| compound | case | functional | remark | result |
|---|---|---|---|---|
| Sc + La system (two neutral atoms in free space) | lowest state identified, spin-unrestricted SCF | scalar-relativistic r²SCAN | - | Nα − Nβ at R = 2.4 Å 4 |
| Mn + As system (two neutral atoms in free space) | lowest state identified, spin-unrestricted SCF | scalar-relativistic CCSD(T) | less sure, as one determinant describes the pair poorly; unlike r2SCAN's | Nα − Nβ at R = 1 Å 0.00 |
| Br + Tl system (two neutral atoms in free space) | lowest state identified, spin-unrestricted SCF | scalar-relativistic MP2 | unlike r2SCAN's | Nα − Nβ at R = 0.5 Å 2; Nα − Nβ at R = 0.6 Å 0.00; Nα − Nβ at R = 0.7 Å 0.00 |
| K + Pb system (two neutral atoms in free space) | lowest state identified, spin-unrestricted SCF | scalar-relativistic Hartree-Fock | unlike r2SCAN's | Nα − Nβ at R = 0.45 Å 3; Nα − Nβ at R = 2 Å 3 |